Calculated properties

At the r2SCAN level, trigonal BaY<sub>2</sub>Se<sub>3</sub> (P-3m1, #164) (P-3m1 order) shows a density of 5.592 g/cm³, a mean distance to the nearest neighbour of 2.981 Å, a lattice constant a of 4.237 Å and a lattice constant c of 21.09 Å.
According to r2SCAN, trigonal Hf<sub>2</sub>Zr<sub>2</sub>C<sub>2</sub>SeS (P3m1, #156) (P3m1 order with 5% unlike pairs) has a density of 8.937 g/cm³ and a mean distance to the nearest neighbour of 2.413 Å.
At the r2SCAN level, HgMn3Se3Te (P3m1) (no spin) shows a density of 6.573 g/cm³ and a mean distance to the nearest neighbour of 2.458 Å.
At the PBEsol level, tetragonal YMnRh<sub>2</sub> (P4/mmm, #123) shows a density of 8.914 g/cm³, a mean distance to the nearest neighbour of 2.768 Å, a lattice constant a of 4.432 Å, a lattice constant c of 3.316 Å and a mean distance from the Y site to its 8 nearest neighbours of 2.768 Å.